First-principles data

Hartree-Fock gives ilmenite-type ZnTiO3 in R-3 a mean atomic volume of 10.6 Å³/atom. DFT (PBEsol) predicts that tetragonal Pb2Cl5F in I4mm has an enthalpy of formation of -1.02 eV/atom. DFT (r2SCAN) gives hexagonal barium thallium antimonide BaTlSb in P6_3mc a mean atomic volume of 39.1 Å³/atom. PBEsol+SOC predicts that cubic radium lanthanum osmium oxide Ra2LaOsO6 in Fm-3m (remark: not the ground state) has a magnetic moment of 0.25 μ_B/atom.